Simulation summary

* Si solute atom at the [001] symmetric tilt Σ5 (310) grain boundary in face-centred cubic Al, one impurity atom per 1.01 nm²: r2SCAN (remark: not checked against measurements) free-surface segregation energy from a substitutional site in bulk Al (negative if bound) (solute left where the cleavage finds it) -0.54 eV